When an O atom (bonded to 2 In and 1 Zn; 3.95 Å from the defect) at interstitial H (charge -1; as a hydroxyl; nearest metals Zn at 2.4 Å, Zn at 2.4 Å, Ga at 2.7 Å, In at 3.0 Å and Zn at 3.4 Å) in amorphous InGaZnO4 of low density (5.24 g/cm³) is calculated with r2SCAN (remark: such values missed their lab check; a learned potential made the glass; metals trap two of the electrons, and in HSE06 such forms are almost never as stable as charge +1; includes a lasting rearrangement of the glass), the ¹⁷O NMR quadrupolar coupling parameter C_Q is 5.12 MHz and the electric-field-gradient (EFG) asymmetry η is 0.89.